{"compound": "β-gallium nitride", "system": "+2.4% biaxial strain in the (110) plane", "method": "HSE12s", "calculated band gap [eV]": 2.78, "experiment": "unstrained GaN (zincblende, F-43m): band gap 3.3 eV (low temperature)"}
{"compound": "tetragonal Rb₂AuH₅", "space_group": "I4mm", "system": "+1.2% biaxial strain in the (001) plane", "method": "PBEsol", "calculated band gap [eV]": 1.65}
{"compound": "ZnWF6", "space_group": "R-3", "method": "LDA", "calculated band gap [eV]": 0.00}
{"compound": "LaHBrI", "space_group": "R3m", "system": "on the lattice of LaFBrI", "method": "LAK", "calculated band gap [eV]": 3.91}
{"compound": "orthorhombic Cu₂In", "space_group": "Cmcm", "system": "at 2 GPa", "method": "HISS", "calculated band gap [eV]": 0.00}
{"compound": "tetragonal TiAgAl₂", "space_group": "P4/mmm", "method": "HSE06", "calculated band gap [eV]": 0.00}
{"compound": "rhombohedral Cs₃InCl₆", "space_group": "R3̄", "method": "MS2", "calculated band gap [eV]": 4.41}
{"compound": "trigonal HfSSe", "space_group": "P3m1", "system": "+2% biaxial strain in the (0001) plane", "method": "HSE12s", "calculated band gap [eV]": 1.36}
{"compound": "RbLaO2", "space_group": "P63/mmc", "method": "r2SCANh", "calculated band gap [eV]": 4.80}
{"compound": "cubic YbPdAu₄", "space_group": "F4̄3m", "method": "MS1", "remark": "4f levels left out", "calculated band gap [eV]": 0.00}
{"compound": "tetragonal TiIrCo₂", "space_group": "P4/mmm", "system": "on the lattice of TiIrPt2", "method": "r2SCAN+SOC", "remark": "doubtful", "calculated band gap [eV]": 0.00}
{"compound": "orthorhombic ZrNb₃CN₃", "space_group": "Amm2", "method": "rSCAN", "calculated band gap [eV]": 0.00}
{"compound": "La2RhNiB2N2", "space_group": "P-4m2", "method": "HISS+SOC", "calculated band gap [eV]": 0.00}
{"compound": "tetragonal CdSiN₂", "space_group": "I4̄2d", "method": "HSE06", "calculated band gap [eV]": 3.04}
{"compound": "rhombohedral ordered Mg₀.₆Zn₀.₄Se₀.₄Te₀.₆", "space_group": "R3m", "system": "+2% biaxial strain in the (10-10) plane", "method": "r²SCAN", "calculated band gap [eV]": 1.23}
{"compound": "rhombohedral NaBiHf₂O₆", "space_group": "R3", "system": "+1% uniaxial strain along [11-20]", "method": "PBEsol", "calculated band gap [eV]": 3.18}